Relaxed structures from a DFT study of Y on Pt's site at the coherent twin boundary on (111) in Pt (Fm-3m)

They can include metastable forms and reference structures, such as a clean host or a free molecule. Learned potentials proposed many of the starting structures, and made any amorphous part.

A guest at one site (Pt191Y), relaxed in r2SCAN:
192
Lattice="8.3613 -4.8274 0 0 9.6548 0 0 0 36.4897" pbc="T T T"
Pt 5.579 -3.221 2.244
Pt 2.782 1.606 2.244
Pt 0 6.442 2.244
Pt 1.411 -0.814 2.276
Pt 4.184 -0.807 2.251
Pt 6.969 -0.801 2.251
Pt 0 1.629 2.276
Pt 5.57 1.608 2.251
Pt 1.393 4.027 2.251
Pt 4.178 4.02 2.251
Pt 6.951 4.013 2.276
Pt 2.791 6.435 2.251
Pt 6.969 -4.023 4.532
Pt 5.587 -1.611 4.528
Pt 1.393 0.804 4.532
Pt 4.173 0.795 4.528
Pt 6.963 0.816 4.528
Pt 2.775 3.216 4.528
Pt 1.398 5.644 4.528
Pt 4.189 5.622 4.528
Pt 0 8.047 4.532
Pt 2.818 -1.627 4.56
Pt 5.544 3.201 4.56
Pt 0 3.253 4.56
Pt 4.198 -2.424 6.814
Pt 6.974 -2.411 6.804
Pt 0 0 6.801
Pt 2.786 -0.006 6.804
Pt 5.574 0 6.801
Pt 1.388 2.416 6.804
Pt 4.163 2.403 6.814
Pt 6.963 2.418 6.804
Pt 0 4.848 6.814
Pt 2.787 4.827 6.801
Pt 5.575 4.821 6.804
Pt 1.399 7.245 6.804
Pt 5.572 -3.217 9.101
Pt 1.393 -0.804 9.102
Pt 4.18 -0.803 9.103
Pt 6.967 -0.805 9.103
Pt 0 1.609 9.102
Pt 2.789 1.61 9.101
Pt 5.575 1.609 9.103
Pt 1.394 4.022 9.103
Pt 4.181 4.024 9.103
Pt 6.968 4.023 9.102
Pt 0 6.434 9.101
Pt 2.786 6.436 9.103
Pt 4.179 -2.413 11.4
Pt 6.967 -2.415 11.398
Pt 0 0 11.398
Pt 2.786 0.001 11.398
Pt 5.574 0 11.4
Pt 1.394 2.413 11.398
Pt 4.182 2.414 11.4
Pt 6.969 2.414 11.398
Pt 0 4.826 11.4
Pt 2.787 4.827 11.4
Pt 5.575 4.828 11.398
Pt 1.392 7.241 11.398
Pt 6.968 -4.023 13.665
Pt 2.787 -1.609 13.666
Pt 5.575 -1.609 13.666
Pt 1.393 0.804 13.665
Pt 4.18 0.804 13.666
Pt 6.968 0.805 13.666
Pt 0 3.218 13.666
Pt 2.787 3.218 13.666
Pt 5.574 3.218 13.666
Pt 1.394 5.632 13.666
Pt 4.181 5.632 13.666
Pt 0 8.046 13.665
Pt 5.574 -3.218 15.936
Pt 1.394 -0.805 15.935
Pt 4.181 -0.805 15.936
Pt 6.968 -0.805 15.936
Pt 0 1.609 15.935
Pt 2.787 1.609 15.936
Pt 5.574 1.609 15.936
Pt 1.394 4.023 15.936
Pt 4.181 4.023 15.936
Pt 6.968 4.023 15.935
Pt 0 6.437 15.936
Pt 2.787 6.436 15.936
Pt 4.181 -2.414 18.208
Pt 6.968 -2.414 18.208
Pt 0 0 18.208
Pt 2.787 0 18.208
Pt 5.574 0 18.208
Pt 1.393 2.413 18.208
Pt 4.181 2.414 18.208
Pt 6.968 2.414 18.208
Pt 0 4.827 18.208
Pt 2.787 4.827 18.208
Pt 5.574 4.827 18.208
Pt 1.393 7.241 18.208
Pt 6.968 -4.023 20.48
Pt 2.787 -1.609 20.48
Pt 5.574 -1.609 20.479
Pt 1.394 0.805 20.48
Pt 4.181 0.805 20.479
Pt 6.968 0.805 20.479
Pt 0 3.218 20.48
Pt 2.787 3.218 20.479
Pt 5.574 3.218 20.48
Pt 1.394 5.632 20.479
Pt 4.181 5.632 20.479
Pt 0 8.046 20.48
Pt 5.574 -3.218 22.75
Pt 4.18 -0.804 22.75
Pt 6.968 -0.805 22.75
Pt 2.787 1.609 22.75
Pt 5.575 1.609 22.75
Pt 1.394 4.022 22.75
Pt 4.181 4.023 22.75
Pt 0 6.437 22.75
Pt 2.787 6.437 22.75
Pt 1.393 -0.804 22.751
Pt 0 1.609 22.751
Pt 6.968 4.023 22.751
Pt 4.182 -2.414 25.015
Pt 6.969 -2.414 25.018
Pt 0 0 25.017
Pt 2.786 -0.001 25.018
Pt 5.574 0 25.015
Pt 1.392 2.414 25.018
Pt 4.179 2.413 25.015
Pt 6.967 2.415 25.018
Pt 0 4.829 25.015
Pt 2.787 4.827 25.015
Pt 5.575 4.826 25.018
Pt 1.394 7.242 25.018
Pt 6.968 -4.023 27.314
Pt 2.789 -1.61 27.315
Pt 5.575 -1.609 27.312
Pt 1.393 0.804 27.314
Pt 4.18 0.803 27.312
Pt 6.967 0.805 27.312
Pt 0 3.221 27.315
Pt 2.786 3.219 27.312
Pt 5.572 3.217 27.315
Pt 1.394 5.633 27.312
Pt 4.181 5.631 27.312
Pt 0 8.046 27.314
Pt 4.163 -2.403 29.602
Pt 6.963 -2.418 29.611
Pt 0 0 29.615
Pt 2.786 0.006 29.611
Pt 5.574 0 29.614
Pt 1.399 2.41 29.611
Pt 4.198 2.424 29.602
Pt 6.974 2.411 29.611
Pt 0 4.807 29.602
Pt 2.787 4.827 29.614
Pt 5.575 4.834 29.611
Pt 1.388 7.239 29.611
Pt 5.544 -3.201 31.856
Pt 1.393 -0.804 31.883
Pt 4.173 -0.795 31.887
Pt 6.963 -0.816 31.887
Pt 0 1.608 31.883
Pt 2.818 1.627 31.856
Pt 5.587 1.611 31.887
Pt 1.398 4.011 31.887
Pt 4.189 4.033 31.887
Pt 6.969 4.023 31.883
Pt 0 6.401 31.856
Pt 2.775 6.438 31.887
Pt 6.951 -4.013 34.14
Pt 1.411 0.814 34.14
Pt 0 8.026 34.14
Pt 2.782 -1.606 34.171
Pt 5.57 -1.608 34.164
Pt 4.184 0.807 34.164
Pt 6.969 0.801 34.164
Pt 0 3.213 34.171
Pt 2.791 3.22 34.164
Pt 5.579 3.221 34.171
Pt 1.393 5.628 34.164
Pt 4.178 5.635 34.164
Pt 4.181 -2.414 36.453
Pt 6.954 -2.391 36.453
Y 0 0 36.453
Pt 2.814 0 36.453
Pt 5.574 0 36.453
Pt 1.407 2.437 36.453
Pt 4.181 2.414 36.453
Pt 6.954 2.391 36.453
Pt 0 4.827 36.453
Pt 2.787 4.827 36.453
Pt 5.548 4.827 36.453
Pt 1.407 7.218 36.453
